amorphous 66.7SiO2–30B2O3–3.3K2O (mol%) by r²SCAN+rVV10 (remark: a learned potential made the glass; the cells have voids) → longitudinal speed of sound 4.51 km/s, shear sound velocity 2.73 km/s
amorphous Al0.37Si0.34B0.29O1.133N0.358 by r²SCAN+rVV10 (remark: a learned potential made the glass) → longitudinal speed of sound 7.46 km/s, shear sound velocity 4.20 km/s
amorphous Si0.57Al0.23B0.12Ba0.08O0.732N0.675 by r²SCAN+rVV10 (remark: a learned potential made the glass) → longitudinal speed of sound 7.10 km/s, shear sound velocity 4.02 km/s
amorphous 89.1SiO2–3.6B2O3–7.3ZnO (mol%) by r²SCAN+rVV10 (remark: a learned potential made the glass; the cells have voids) → longitudinal speed of sound 5.42 km/s, shear sound velocity 3.29 km/s